Cr2VSe4 (C2/m), at 600 K
functional: r2SCAN
3rd-order/2nd-order force ratio in percent for thermal displacements with classical statistics: 25
percentage of the inverse lifetime of heat-carrying phonons due to four-phonon collisions: 10
percentage contribution of tunneling to thermal conductivity: 4